First-principles data

At the DFT-r2SCAN level, orthorhombic InRhVO6 (space group Cmcm) shows a volume per atom of 12 Å³ per atom. According to DFT-r2SCAN, trigonal VRu3Ge2 (space group P-3m1) has a volume per atom of 14 Å³ per atom. At the DFT-r2SCAN level, tetragonal TiMnH (space group P4/nmm) shows a volume per atom of 11 Å³ per atom. According to r2SCAN+U, tetragonal RuVO4 (space group I41md) has a volume per atom of 10 Å³ per atom. At the DFT-r2SCAN level, TiVN2 (space group R-3m) (no spin) shows a volume per atom of 9 Å³ per atom. At the DFT-r2SCAN level, monoclinic LuGa3O6 (space group P21/c) shows a volume per atom of 12 Å³ per atom. At the DFT-r2SCAN level, tetragonal TaV2In (space group P4/mmm) shows a volume per atom of 17 Å³ per atom. According to DFT-r2SCAN, monoclinic Li3ScNi2 (space group Cm) has a volume per atom of 17 Å³ per atom. At the DFT-HSE06 level, triclinic KLiLa5MoTc4O18 (space group P1) shows a volume per atom of 12 Å³ per atom. According to r2SCAN+U, Sr4NiO5 (space group Immm) has a volume per atom of 15 Å³ per atom. According to DFT-r2SCAN, WIr3Si4 (space group P-6m2) has a volume per atom of 14 Å³ per atom. At the r2SCAN+rVV10 level, tetragonal Y2Cu3As4 (space group I4/mmm) shows a volume per atom of 18 Å³ per atom. At the DFT-r2SCAN level, triclinic PtSi2O6 (space group P-1) shows a volume per atom of 13 Å³ per atom. According to DFT-r2SCAN, monoclinic In4B (space group C2/m) has a volume per atom of 22 Å³ per atom. According to DFT-r2SCAN, tetragonal CdBe2O3 (space group P-421m) has a volume per atom of 9 Å³ per atom. According to DFT-r2SCAN, tetragonal AgZn3O4 (space group P42/mmc) has a volume per atom of 13 Å³ per atom.